{"formula": "As14In2Te19", "sg": "P1", "case": "close pair", "xc": "r²SCAN+D3(BJ)", "remark": "doubtful: it includes the strain energy of another functional's geometry", "binding energy Eb of the defect pair (negative for attraction) [eV]": -0.083}
{"formula": "Ca3Zr3Te3S2O16", "sg": "P1", "case": "far pair", "xc": "AM05", "remark": "doubtful: it includes the strain energy of another functional's geometry", "binding energy Eb of the defect pair (negative for attraction) [eV]": -0.138}
{"formula": "Pt-Zr-Sn compound Pt8ZrSn7", "sg": "P-6m2", "case": "far pair", "xc": "CHGNet 0.3.0 (machine-learned potential)", "remark": "doubtful: it relaxed to a cell whose proportions differ from the given one's by over 8%", "binding energy Eb of the defect pair (negative for attraction) [eV]": 0.025}
{"formula": "Al21Si2P10As9", "sg": "P3", "case": "far pair", "xc": "hybrid DFT (HSE06)", "remark": "doubtful: it includes the strain energy of another functional's geometry", "binding energy Eb of the defect pair (negative for attraction) [eV]": -0.125}
{"formula": "Tl5HgNb2S8 (thallium mercury niobium sulfide)", "sg": "C2", "case": "middle pair", "xc": "r²SCANh", "remark": "doubtful: it includes the strain energy of another functional's geometry", "binding energy Eb of the defect pair (negative for attraction) [eV]": -0.877}
{"formula": "ZnIn6P5As2", "sg": "C2", "case": "middle pair", "xc": "DFT (LDA)", "remark": "doubtful: it includes the strain energy of another functional's geometry", "binding energy Eb of the defect pair (negative for attraction) [eV]": 0.066}
{"formula": "CdCu5As2S6Se2", "sg": "P1", "case": "close pair", "xc": "PET-OMAD-S (machine-learned potential)", "remark": "doubtful: the cells may differ in a second way, such as a distortion that only some of them made, so their differences needn't come from the stated change", "binding energy Eb of the defect pair (negative for attraction) [eV]": 0.120}
{"formula": "HfSc8Ge3N3", "sg": "Cm", "case": "middle pair", "xc": "DFT (r2SCAN)", "remark": "doubtful: the reference from which the result counts may be unsound", "binding energy Eb of the defect pair (negative for attraction) [eV]": 0.273}